Computed values

P interstitial at the Σ9 [1-10](114) symmetrical tilt boundary in bcc W, one P atom per 0.21 nm² of boundary, pulled along its normal at 0 K with the lateral lattice held, 34-site bicrystal 4.5 Å across at its narrowest with boundaries 13 Å apart, strain counted from the clean bicrystal's length by DFT-r2SCAN => distance between the W-W neighbours that the load stretches most (at the highest stress) 3.75 Å, radius of the largest void, to the nearest nucleus (at the highest stress) 2.6 Å, largest lateral slip between neighbouring atoms (at the highest stress) 0.9 Å